Q: What does r2SCAN+rVV10 give for interstitial Na in 1T-HfS2 (P-3m1)?
A: The dNN(Na–S) at q = +1 is 2.65 angstrom.

Task: estimate the HSE06 hybrid DFT result for Na at the Cd position (Na_Cd) in zincblende cadmium monosulfide (remark: this charge state isn't settled).
Answer: dNN(Na–S) at q = +1 2.56 angstrom and displacement of Na from the lattice site in charge state +1 0.71 angstrom